First-principles data

| formula | system | method | remark | solution energy (taking up bixbyite Sm2O3 and giving off monoclinic ZrO2) [eV per Sm] | change on doping in the vacuum-level step (face near the dopants minus far face) [eV] |
|---|---|---|---|---|---|
| a free-standing (101) film of 6 cation layers cut from tetragonal (P42/nmc) ZrO2 | indexed on a 3.6 × 3.6 × 5.2 Å cell, bare, doped with 2 Sm for Zr and 1 O vacancy per 45 Å² cell, dopants in the outermost cation layer | r2SCAN on r2SCAN+rVV10 geometries | not checked against measurements | -0.780 | -0.59 |